Computed values

Crystal, Case, Theory, Remark, Ground-state IAO charge of Al [e]
Al2O3 on Al0.25Ga0.75N(0001), Al atom (bonded to 2 O at 1.80 to 1.87 Å and 2 N at 1.88 to 1.90 Å; 1.9 Å from the defect's centre; 0.8 Å into the Al0.25Ga0.75N from the interface at the Ga face (0001) of Al0.25Ga0.75N) at an N vacancy (charge +1; 1.5 Å into the Al0.25Ga0.75N from the interface at the Ga face (0001) of Al0.25Ga0.75N) in a stack, HSE06, one small model of the interface; the glass has partly ordered; includes a wider rearrangement of the stack; atoms move off their sites, 1.20
amorphous HfO2 on amorphous Al2O3, Al atom (bonded to 4 O at 1.75 to 1.77 Å; 2.1 Å into the amorphous Al2O3 from the interface) in a stack, HSE06, one small model of the interface, 1.34
Al₀.₂₅Ga₀.₇₅N grown pseudomorphically on GaN(0001), Al atom (bonded to 1 H at 1.76 Å and 4 N at 1.93 to 2.00 Å; bonded to the added H; 0.9 Å into the Al0.25Ga0.75N from the interface at the N face (000-1) of GaN) at interstitial H (charge -1; 0.3 Å into the Al0.25Ga0.75N from the interface at the N face (000-1) of GaN) in a stack, HSE06, one small model of the interface; the alloy is an ordered stand-in, 1.03
Al₂O₃/Ge(001), Al atom (bonded to 4 O at 1.69 to 1.84 Å; 1.6 Å into the amorphous Al2O3 from the interface) in a stack, HSE06, one small model of the interface, 1.33
amorphous Al2O3 on amorphous InGaZnO4, Al atom (bonded to 4 O at 1.76 to 1.81 Å; 3.1 Å from the defect's centre; 1.2 Å into the amorphous Al2O3 from the interface) at an O vacancy (charge 0; 2.0 Å into the amorphous Al2O3 from the interface) in a stack, HSE06, one small model of the interface; includes a wider rearrangement of the stack, 1.34
amorphous SiO₂ with an amorphous Al₂O₃ overlayer, Al atom (bonded to 4 O at 1.69 to 1.81 Å; 0.2 Å into the amorphous Al2O3 from the interface) in a stack, HSE06, one small model of the interface, 1.41
Al₂O₃/InAs(001) stack (In-terminated substrate), Al atom (bonded to 4 O at 1.71 to 1.85 Å; 4.4 Å into the amorphous Al2O3 from the interface) in a stack, HSE06, one small model of the interface, 1.37
amorphous In₃GaZn₂O₈ with an amorphous Al₂O₃ overlayer, Al atom (bonded to 4 O at 1.74 to 1.76 Å; 4.3 Å into the amorphous Al2O3 from the interface) in a stack, HSE06, one small model of the interface, 1.36
Al₂O₃/GaN(0001) interface, Al atom (bonded to 4 O at 1.70 to 1.78 Å; 4.8 Å into the amorphous Al2O3 from the interface at the N face (000-1) of GaN) in a stack, HSE06, one small model of the interface; the glass has partly ordered, 1.37
a-Al₂O₃/(-201) β-Ga₂O₃ heterostructure, Al atom (bonded to 6 O at 1.83 to 2.06 Å; 2.2 Å into the amorphous Al2O3 from the interface) in a stack, HSE06, one small model of the interface; the glass has partly ordered, 1.26
Al2O3 on In0.5Ga0.5As(110), Al atom (bonded to 5 O at 1.76 to 2.00 Å; 5.4 Å into the amorphous Al2O3 from the interface) in a stack, HSE06, one small model of the interface; the alloy is an ordered stand-in, 1.35
orthorhombic Hf0.5Zr0.5O2(100) on amorphous Al2O3, Al atom (bonded to 5 O at 1.77 to 1.95 Å; 4.9 Å into the amorphous Al2O3 from the interface) in a stack, HSE06, one small model of the interface; the alloy is an ordered stand-in, 1.31
monolayer WSe₂ capped with amorphous Al₂O₃, Al atom (bonded to 5 O at 1.69 to 2.02 Å; 2.4 Å into the amorphous Al2O3 from the interface) in a stack, HSE06 on HSE06+D3(BJ) geometries, one small model of the interface, 1.28
amorphous ZrO2 on amorphous Al2O3, Al atom (bonded to 5 O at 1.76 to 1.90 Å; 4.4 Å from the defect's centre; 0.3 Å into the amorphous Al2O3 from the interface) at interstitial H (charge +1; 1.6 Å into the amorphous Al2O3 from the interface) in a stack, HSE06, one small model of the interface, 1.18
a-Al₂O₃/ZnO(11-20) heterostructure, Al atom (bonded to 6 O at 1.82 to 2.25 Å; 2.6 Å into the amorphous Al2O3 from the interface) in a stack, HSE06, one small model of the interface, 1.26
Al₂SiO₅/GaN(0001) interface, Al atom (bonded to 4 O at 1.68 to 1.81 Å; 4.1 Å into the amorphous Al2SiO5 from the interface at the N face (000-1) of GaN) in a stack, HSE06, one small model of the interface, 1.39
amorphous Al2O3 on amorphous InGaZn4O7, Al atom (bonded to 6 O at 1.81 to 2.02 Å; 2.1 Å into the amorphous Al2O3 from the interface) in a stack, HSE06, one small model of the interface, 1.20
Al2O3/SiO2 on Si(001), Al atom (bonded to 5 O at 1.72 to 2.00 Å; 0.9 Å into the amorphous SiO2 from the SiO2/Al2O3 interface nearest the channel's upper face) in a stack, HSE06, one small model of the interface, 1.38
amorphous Al2O3 on amorphous InGa3Zn2O8, Al atom (bonded to 5 O at 1.79 to 1.98 Å; 5.5 Å into the amorphous Al2O3 from the interface) in a stack, HSE06, one small model of the interface, 1.31